Compound & Functional & Remark & Result \\
\hline
cubic Fe(110) on an α-Pa(110) substrate & r²SCAN+rVV10 & - & work per unit area to separate the interface into two free surfaces 4.24 J/m^2; minimum atom–atom distance between film and substrate 2.57 Å; contact potential difference 1.37 eV \\
tetragonal Ga$_{2}$Te$_{5}$(121) on a cubic InP(100) substrate & r²SCAN+rVV10 & - & work per unit area to separate the interface into two free surfaces 0.634 J/m^2; minimum atom–atom distance between film and substrate 2.33 Å; interfacial dipole shift 0.259 eV \\
tetragonal AgGaSe$_{2}$(110) on a cubic CaSe(100) substrate & r²SCAN+rVV10 & - & work per unit area to separate the interface into two free surfaces 0.509 J/m^2; minimum atom–atom distance between film and substrate 2.54 Å; interfacial dipole shift 1.44 eV \\
Fd-3m MgAl2O4(110) on P-4m2 InGaP2(112) [zincblende (110)] & r²SCAN+rVV10 & - & work per unit area to separate the interface into two free surfaces 1.18 J/m^2; minimum atom–atom distance between film and substrate 1.93 Å; interfacial dipole shift -1.05 eV \\
cubic BAs(111)B on a cubic Ge(111) substrate & r²SCAN+rVV10 & - & work per unit area to separate the interface into two free surfaces 1.84 J/m^2; minimum atom–atom distance between film and substrate 2.02 Å; interfacial dipole shift -0.118 eV \\
I4/mmm Ba4Sb2O(001) on Fm-3m Cs2ZrCl6(100) & r²SCAN+rVV10 & - & work per unit area to separate the interface into two free surfaces 0.234 J/m^2; minimum atom–atom distance between film and substrate 3.18 Å; interfacial dipole shift 0.526 eV \\
half-Heusler LiZnN(110) on a tetragonal GeO$_{2}$(110) substrate, lattice match 2 & r²SCAN+rVV10 & - & work per unit area to separate the interface into two free surfaces 0.772 J/m^2; minimum atom–atom distance between film and substrate 1.83 Å; interfacial dipole shift -1.23 eV \\
cubic BeS(110) on an orthorhombic Ca$_{3}$AsN(100) substrate & r²SCAN+rVV10 & - & work per unit area to separate the interface into two free surfaces 0.406 J/m^2; minimum atom–atom distance between film and substrate 3.02 Å; interfacial dipole shift 1.20 eV \\
Pm-3m NbO(100) on P63/mmc Ru(10-10) & r²SCAN+rVV10 & - & work per unit area to separate the interface into two free surfaces 5.35 J/m^2; minimum atom–atom distance between film and substrate 2.38 Å; contact potential difference -1.65 eV \\
monoclinic Bi$_{2}$O$_{3}$(010) on an orthorhombic Cs$_{2}$S$_{3}$(010) substrate, lattice match 2 & r²SCAN+rVV10 & - & work per unit area to separate the interface into two free surfaces 0.416 J/m^2; minimum atom–atom distance between film and substrate 2.84 Å; interfacial dipole shift 1.24 eV \\
monoclinic Y$_{2}$S$_{3}$(10-1) on a cubic Si(100) substrate & r²SCAN+rVV10 & - & work per unit area to separate the interface into two free surfaces 1.11 J/m^2; minimum atom–atom distance between film and substrate 2.20 Å \\
P3121 Se(10-10) on I-42d CuGaSe2(110) & r²SCAN+rVV10 & - & work per unit area to separate the interface into two free surfaces 0.294 J/m^2; minimum atom–atom distance between film and substrate 2.36 Å; interfacial dipole shift -0.0451 eV \\
hexagonal Mg(0001) on a tetragonal V$_{3}$B$_{2}$(100) substrate, lattice match 2 & r²SCAN+rVV10 & - & work per unit area to separate the interface into two free surfaces 2.92 J/m^2; minimum atom–atom distance between film and substrate 2.45 Å; contact potential difference -0.398 eV \\
trigonal Ag$_{2}$BaS$_{2}$(0001) on a rhombohedral KDyS$_{2}$(10-11) substrate, lattice match 3 & r²SCAN+rVV10 & - & work per unit area to separate the interface into two free surfaces 0.589 J/m^2; minimum atom–atom distance between film and substrate 2.39 Å; interfacial dipole shift 1.72 eV \\
P213 RuSi(100) on I-42d AgGaTe2(101) & r²SCAN+rVV10 & - & work per unit area to separate the interface into two free surfaces 1.24 J/m^2; minimum atom–atom distance between film and substrate 2.41 Å; interfacial dipole shift 0.107 eV \\
α2-Ti$_{3}$Al(0001) on a trigonal Ho$_{2}$O$_{2}$Se(0001) substrate & r²SCAN+rVV10 & this method failed a lab check: work of separation & work per unit area to separate the interface into two free surfaces 1.93 J/m^2 \\